First-principles data

When the carbon-arsenic pair (C_Si–As_Si) in diamond cubic silicon (space group Fd-3m) (net spin 0 μB at charge +1 and 1 μB at charge 0) is calculated with HSE (remark: the pair isn't bound at some charges), the (0/+1) level relative to the valence band maximum is 0.66 eV and the (0/+1) level's depth below the conduction band minimum is 0.48 eV.
We ran r²SCAN on an oxygen–hafnium divacancy (V_O–V_Hf) in polar orthorhombic hafnium oxide (space group Pca21) (in its lowest form at each charge) (remark: not checked against measurements) and found that its (−3/−2) level relative to the valence band maximum is 4.27 eV, its pressure coefficient of the (-2/-3) charge transition level with respect to the valence band edge is 6 meV/GPa and its d[EC − ε(-2/-3)]/dP is 5 meV/GPa.
We ran r²SCAN on Bi on Al's site in α-Al2O3 (space group R-3c) (in its lowest form at each charge) (remark: not checked against measurements) and found that its (+1/+2) level relative to the valence band maximum is 1.68 eV, its pressure coefficient of the (+2/+1) charge transition level with respect to the valence band edge is 6 meV/GPa and its d[EC − ε(+2/+1)]/dP is 43 meV/GPa.
When freestanding 1T-HfSe2 monolayer with one H adatom is calculated with r2SCAN+rVV10 with spin–orbit coupling (remark: a shallow level, mostly set by the cell's size; depends on the cell's size; one charge is never the lowest in HSE06 (negative U); such values missed their lab check), the (0/+1) level relative to the valence band maximum is 0.57 eV, the (0/+1) level's depth below the conduction band minimum is 0.22 eV and the ε(+1/0) vs. vacuum is -5.15 eV.
We ran DD-RSH-CAM on a beryllium dopant on a carbon site in 4H-silicon carbide (on the 2a site with 4 Si neighbours at a mean 1.89 Å) (remark: a charge may not be stable) and found that its (0/+1) level relative to the valence band maximum is 1.26 eV and its (0/+1) level's depth below the conduction band minimum is 2.08 eV.
We ran DD-RSH-CAM on a carbon dopant on a silicon site in low quartz (silica) (remark: the carriers may be the host's own; a charge may not be stable; the host's gap may be too wide) and found that its (+1/+2) level relative to the valence band maximum is 2.54 eV and its (+1/+2) level's depth below the conduction band minimum is 8.38 eV.
When a rhodium dopant on a gallium site in IGZO (space group P2/m) (with its cations ordered, net spin 1 μB at charge +1 and 2 μB at charge 0) is calculated with r²SCAN (remark: this method missed its lab check), the (0/+1) level relative to the valence band maximum is 0.81 eV and the (0/+1) level's depth below the conduction band minimum is 0.98 eV.
We ran DD-RSH-CAM on Rh on Sn's site in α-SnO (space group P4/nmm) (remark: an unsure finite-size correction; less sure for a partly filled d or f shell; the host's gap may be too wide; this method missed its lab check) and found that its (−1/0) level relative to the valence band maximum is 0.15 eV and its (−1/0) level's depth below the conduction band minimum is 0.35 eV.
When a lithium dopant on a tantalum site in B-tantalum pentoxide (space group C2/c) is calculated with DD-RSH-CAM, the (+1/+2) level relative to the valence band maximum is 1.64 eV and the (+1/+2) level's depth below the conduction band minimum is 4.02 eV.
When a germanium dopant on a zirconium site in tetragonal zirconia is calculated with r2SCAN with HSE06 band edges (remark: the host's gap may be too narrow; the carriers probably lie mostly on the host's atoms), the (−2/0) level relative to the valence band maximum is 4.39 eV and the (−2/0) level's depth below the conduction band minimum is 1.32 eV.
When a fluorine dopant on an oxygen site in quartz-type germanium dioxide (in its lowest form at each charge) is calculated with DD-r2SCAN (remark: not checked against measurements), the (−1/+1) level relative to the valence band maximum is 5.57 eV, the pressure coefficient of the (+1/-1) charge transition level with respect to the valence band edge is 5 meV/GPa and the d[EC − ε(+1/-1)]/dP is 43 meV/GPa.
When silicon in an interstitial position in cubic yttrium oxide (space group Ia-3) is calculated with HSE (remark: a lower state may be missing; the host's gap may be too narrow; this method missed its lab check), the (+2/+4) level relative to the valence band maximum is 3.57 eV, the (+2/+4) level's depth below the conduction band minimum is 2.09 eV, the (0/+2) level relative to the valence band maximum is 4.21 eV, the (0/+2) level's depth below the conduction band minimum is 1.44 eV, the (−2/0) level relative to the valence band maximum is 4.87 eV and the (−2/0) level's depth below the conduction band minimum is 0.78 eV.
We ran dielectric-dependent range-separated hybrid r2SCAN on rhenium occupying one zirconium site in a single layer of β-ZrNCl in vacuum (remark: such values missed their lab check) and found that its (+1/+2) level relative to the valence band maximum is 1.22 eV, its (+1/+2) level's depth below the conduction band minimum is 2.66 eV and its ε(+2/+1) vs. vacuum is -6.75 eV.
We ran HSE on a zirconium dopant on a calcium site in α-calcium fluoride (remark: less sure for a partly filled d or f shell; the host's gap may be too narrow) and found that its (+1/+2) level relative to the valence band maximum is 6.21 eV, its (+1/+2) level's depth below the conduction band minimum is 3.23 eV, its (0/+1) level relative to the valence band maximum is 7.61 eV and its (0/+1) level's depth below the conduction band minimum is 1.83 eV.
We ran r2SCAN+rVV10 with HSE06 band edges on Pb on W's site in 2H-WS2 (space group P63/mmc) (remark: spin-orbit coupling matters here, and is left out; a lower state may be missing) and found that its (−1/0) level relative to the valence band maximum is 0.40 eV and its (−1/0) level's depth below the conduction band minimum is 1.18 eV.
We ran r2SCAN+rVV10 with spin–orbit coupling on hydrogen-doped penta-PdSe2 monolayer, hydrogen on the selenium site, free-standing (remark: such values missed their lab check) and found that its (0/+1) level relative to the valence band maximum is 0.46 eV, its (0/+1) level's depth below the conduction band minimum is 1.14 eV, its ε(+1/0) vs. vacuum is -5.15 eV, its (−1/0) level relative to the valence band maximum is 0.83 eV, its (−1/0) level's depth below the conduction band minimum is 0.78 eV and its ε(0/-1) vs. vacuum is -4.78 eV.
We ran HSE on Ag on In's site in InAl7N8 (space group Cm) (an ordered alloy) (remark: less sure for a partly filled d or f shell; the host's gap may be too narrow) and found that its (0/+1) level relative to the valence band maximum is 1.07 eV, its (0/+1) level's depth below the conduction band minimum is 3.48 eV, its (−1/0) level relative to the valence band maximum is 1.72 eV, its (−1/0) level's depth below the conduction band minimum is 2.83 eV, its (−2/−1) level relative to the valence band maximum is 2.44 eV and its (−2/−1) level's depth below the conduction band minimum is 2.11 eV.
When a tin dopant on a silicon site in disilicon dinitride oxide (space group Cmc21) (in its lowest form at each charge) is calculated with r²SCAN (remark: a doubtful state; not checked against measurements), the (−2/0) level relative to the valence band maximum is 4.07 eV, the pressure coefficient of the (0/-2) charge transition level with respect to the valence band edge is 27 meV/GPa and the d[EC − ε(0/-2)]/dP is 40 meV/GPa.
We ran DD-RSH-CAM on a fluorine dopant on a silicon site in FeSi-type ruthenium monosilicide (remark: an unsure finite-size correction; spin-orbit coupling matters here, and is left out; a charge may not be stable; this method missed its lab check) and found that its (0/+1) level relative to the valence band maximum is 0.15 eV, its (0/+1) level's depth below the conduction band minimum is 0.31 eV, its (−1/0) level relative to the valence band maximum is 0.17 eV and its (−1/0) level's depth below the conduction band minimum is 0.29 eV.
When an Cr atom at an interstitial site inside a suspended 2H-MoSe2 monolayer is calculated with r2SCAN+rVV10 with spin–orbit coupling (remark: the same atoms are lower as another defect; such values missed their lab check), the (+1/+2) level relative to the valence band maximum is -0.33 eV, the (+1/+2) level's depth below the conduction band minimum is 1.79 eV, the ε(+2/+1) vs. vacuum is -5.81 eV, the (0/+1) level relative to the valence band maximum is 0.54 eV, the (0/+1) level's depth below the conduction band minimum is 0.93 eV and the ε(+1/0) vs. vacuum is -4.94 eV.
We ran r2SCAN+rVV10 with spin–orbit coupling on an adatom of H on free-standing monolayer GaSe (remark: the same atoms are lower as another defect; such values missed their lab check) and found that its (−1/+1) level relative to the valence band maximum is 1.54 eV, its (−1/+1) level's depth below the conduction band minimum is 1.03 eV and its ε(+1/-1) vs. vacuum is -4.52 eV.
We ran HSE on a carbon dopant on a nitrogen site in h-boron nitride (remark: the host's gap may be too narrow; not checked against measurements) and found that its (−1/0) level relative to the valence band maximum is 2.48 eV and its (−1/0) level's depth below the conduction band minimum is 3.03 eV.
We ran HSE06 + a hydrogenic model with r2SCAN's band mass on aluminum in an interstitial position in 2H-tungsten diselenide (remark: a lower state may be missing; this method missed its lab check) and found that its (0/+1) level relative to the valence band maximum is 1.46 eV and its (0/+1) level's depth below the conduction band minimum is 0.06 eV.
When Mo substituting for Te in free-standing monolayer 2H-MoTe2 is calculated with dielectric-dependent range-separated hybrid r2SCAN (remark: the defect holds the carrier little better than the perfect sheet does; such values missed their lab check), the (−2/−1) level relative to the valence band maximum is 2.05 eV, the (−2/−1) level's depth below the conduction band minimum is -0.14 eV and the ε(-1/-2) vs. vacuum is -3.35 eV.
We ran r2SCAN+rVV10 with HSE06 band edges on a nitrogen dopant on a sulfur site in wurtzite cadmium sulfide (space group P63mc) (remark: this method missed its lab check) and found that its (−1/0) level relative to the valence band maximum is 0.64 eV and its (−1/0) level's depth below the conduction band minimum is 1.59 eV.
When C_Se defect in a free-standing 1T-ZrSe2 monolayer is calculated with r2SCAN+rVV10 with spin–orbit coupling (remark: one charge is never the lowest in HSE06 (negative U); such values missed their lab check), the (+1/+2) level relative to the valence band maximum is -0.18 eV, the (+1/+2) level's depth below the conduction band minimum is 0.87 eV and the ε(+2/+1) vs. vacuum is -6.01 eV.
We ran r2SCAN+rVV10 with spin–orbit coupling on Be on Sn's site in free-standing monolayer 1T-SnS2 (remark: the same atoms are lower as another defect; such values missed their lab check) and found that its (+1/+2) level relative to the valence band maximum is 0.34 eV, its (+1/+2) level's depth below the conduction band minimum is 1.62 eV, its ε(+2/+1) vs. vacuum is -6.77 eV, its (0/+1) level relative to the valence band maximum is 0.52 eV, its (0/+1) level's depth below the conduction band minimum is 1.44 eV and its ε(+1/0) vs. vacuum is -6.59 eV.
When rhodium at a substitutional site in diamond-cubic germanium (net spin 0 μB at charge +1 and 1 μB at charge 0) is calculated with HSE, the (0/+1) level relative to the valence band maximum is 0.27 eV and the (0/+1) level's depth below the conduction band minimum is 0.52 eV.
We ran G₀W₀@r2SCAN + r2SCAN relaxation energies on a silicon dopant on an oxygen site in α-beryllium oxide (remark: not converged with the cell's size; an unsure finite-size correction; the host's gap may be too narrow; not checked against measurements) and found that its (+4/+6) level relative to the valence band maximum is 2.62 eV.
We ran DD-RSH-CAM on arsenic in an interstitial position in cubic gallium phosphide (remark: a lower state may be missing; this method missed its lab check) and found that its (−1/0) level relative to the valence band maximum is 1.37 eV and its (−1/0) level's depth below the conduction band minimum is 0.94 eV.
We ran r²SCAN on one extra Cu atom in organosilicate glass (SiCOH) with a 1:1 methyl:Si ratio (mean over cells' lowest sites) (remark: not checked against measurements; the glass is a bond-switching model; inside a band) and found that its (+1/+2) level relative to the valence band maximum is -0.35 eV.
We ran HSE on the hydrogen-tungsten pair (H_i–W_Hf) in ordered Hf0.5Zr0.5O2 (space group Pc) (an ordered alloy, in its lowest form at each charge) (remark: not checked against measurements) and found that its (0/+1) level relative to the valence band maximum is 3.81 eV, its pressure coefficient of the (+1/0) charge transition level with respect to the valence band edge is -8 meV/GPa and its d[EC − ε(+1/0)]/dP is 19 meV/GPa.